Calculated properties

PW91 predicts that RuIr3Si8 in No. 65 (remark: doubtful: it includes the strain energy of another functional's geometry) has a formation energy of -0.4 eV per atom.
PBEsol gives GeHfO4 in No. 186 a calculated widest gap near the Fermi level of 4.559 eV and a calculated gap between filled and empty levels of 4.559 eV.
GLLB-SC gives Mg3ZnSi4N8 in No. 1 a calculated band gap of 5.7 eV.
PBE gives In4AlGaAs6 in No. 21 an energy of mixing from In2GaAs3 and In2AlAs3 in the I-4m2 structure of 0.935 meV/atom.